Calculated properties

| compound | case | functional | Born effective charge Z* of Gd (average) [e] | Born effective charge Z* of Hf (average) [e] | Born effective charge Z* of Zr (average) [e] | Born effective charge Z* of O (average) [e] |
|---|---|---|---|---|---|---|
| Gd-doped monoclinic Hf0.5Zr0.5O2 (P21/c) with Gd on 6.25% of cation sites and charge-compensating vacancies on 1.56% of O sites | in-plane lattice fixed to the polar phase's (111) plane at +2% biaxial strain, most stable orientation of this phase, one Hf15Zr15Gd2O63 special quasirandom structure | r2SCAN+rVV10 | 3.96 | 5.16 | 5.25 | -2.60 |